Computed values

Within DFT-PBE, neutral boron at an interstitial site (Bᵢ) in rock-salt HfC (32-atom cell, Hf-rich) is found to have an energy of formation of 2.65 eV.
Within HSE06@PBE, the (11-20) facet of wurtzite AlSb (P6₃mc) (13.0 Å film) is found to have a CBM depth below vacuum of 3.60 eV. In experiments on AlSb (zincblende, F-43m), the electron affinity is 3.6 eV (300 K).